{"formula": "GaAs5Se6Te3", "sg": "P3m1, no. 156", "case": "(0001) biaxial strain, ε = -1.5%", "xc": "GW (G₀W₀@HSE06)", "remark": "doubtful: the result may have an error that comes from the set-up or the analysis", "calculated E_g^dir [eV]": 0.936}
{"formula": "Rb2SCl4", "sg": "I4/mmm, no. 139", "xc": "AM05", "calculated E_g^dir [eV]": 2.273}